bare Si(100), with buckled dimers (p(2×2)), Pt atom (in C2H6Pt; bonded to 2 C, and to 2 Si of the surface) of reacted Pt(MeCp)Me3 (split into C8H13Pt (on Si) and CH3 (on Si)), coverage 0.85 per nm² by HSE06 ΔSCF on r2SCAN+rVV10 geometries (remark: not checked against measurements; other products may be lower; less sure for a transition metal in a compound) → core-level Pt 4f7/2 binding-energy shift (relative to Pt bonded to 8 C in gaseous Pt(MeCp)Me3) -1.29 eV